Simulation summary

Si, C at a substitutional site complexed with Au at a substitutional site, charge -1, spin 1, about C3v symmetry, nucleus: Si with 4 Si at 2.36 Å, 7.69 Å from the atom with the most spin, mean of 6 alike | r2SCAN on HSE06 geometries | net spin on the atom (in its Voronoi cell): 0.015 electrons
4H-CSi (P6$_3$mc), interstitial N complexed with an As substitutional on Si, 4H polytype, charge +1, spin 1/2, on the quasi-cubic site of Si, about C1 symmetry, nucleus: Si with 4 C at 1.80 to 1.88 Å, 1.8 Å from the atom with the most spin | r2SCAN on HSE06 geometries | net spin on the atom (in its Voronoi cell): 0.002 electrons